Calculated properties

[r²SCAN+rVV10] Zn3BaSi (space group #129): volume = 20.9 Å3/atom
[HSE06 hybrid DFT] AuNiZrSi2 (space group #119): volume = 15.2 Å3/atom
[HSE06 hybrid DFT] Ga2Zr3 (space group #127): formation energy from the elements = -0.61 eV/atom
[r²SCAN+D3(BJ)-ATM] C10Br8N2 (space group P21/c), at 2 GPa: average electron effective mass = 1.84 mₑ
[r2SCAN meta-GGA] PdY8 (space group #189), -2.4% biaxial strain in the (0001) plane: (0001) out-of-plane strain = 1.922 %
[r²SCAN+rVV10] ZnCdSr2O2S2 (space group #156), on the lattice of Ba2CdZnO2S2: ⟨dNN⟩ = 2.275 Å, mean distance d_avg of the 3 nearest atoms from the Sr site = 2.486 Å
[MACE-MPA-0 (machine-learned potential)] Sc6FeAg2 (space group Amm2), -0.8% biaxial strain in the (010) plane: volume = 20.8 Å3/atom
[optPBE-vdW] AlGaMn4N2 (space group #187), on the lattice of Ti4GaAlN2: magnetic moment per atom = 1.30 μ_B/atom